r2SCAN gives NaCu<sub>3</sub>Ti<sub>4</sub>O<sub>12</sub> (space group Im-3, cubic) a V/N of 10 A^3/atom.